First-principles data

We ran r²SCAN on Pt12Y3Zr (No. 123) and found that its N(E_F) is 0.59 per eV per atom.
When LaAg2Sn2 (C2/m) is calculated with r²SCAN, the N(E_F) is 0.30 per eV per atom.
When AuLa2Sn (No. 11) is calculated with r²SCAN, the N(E_F) is 0.85 per eV per atom.
We ran r²SCAN on Mg2CoRhAs2 (Ibam) and found that its N(E_F) is 0.39 per eV per atom.
When Ti4ZnGaN2 (P-6m2) is calculated with r²SCAN, the N(E_F) is 0.42 per eV per atom.
We ran r²SCAN on BiLiPd6 (No. 123) and found that its N(E_F) is 0.61 per eV per atom.
When GaNiSr2Zn6 (No. 166) is calculated with r²SCAN, the N(E_F) is 0.44 per eV per atom.
When CuGaPd6 (No. 123) is calculated with r²SCAN, the N(E_F) is 0.95 per eV per atom.
We ran r²SCAN on AgAs4Ca2Ni3 (No. 115) and found that its N(E_F) is 0.33 per eV per atom.
We ran r²SCAN on MgZn3Zr (No. 63) and found that its N(E_F) is 0.48 per eV per atom.
When Cs3Te6Th2Y (No. 12) is calculated with r²SCAN+rVV10, the N(E_F) is 0.53 per eV per atom.
When CuHfPd2 (No. 59) is calculated with r²SCAN, the N(E_F) is 0.39 per eV per atom.
When Zr2BBr2 (R-3m) is calculated with r²SCAN+rVV10, the N(E_F) is 0.24 per eV per atom.
When Mg3Pd (No. 63) is calculated with r²SCAN, the N(E_F) is 0.35 per eV per atom.
We ran r²SCAN on FeZn13 (C2/m) and found that its N(E_F) is 0.23 per eV per atom.
When Cu6NiRh (No. 38) is calculated with r²SCAN, the N(E_F) is 0.48 per eV per atom.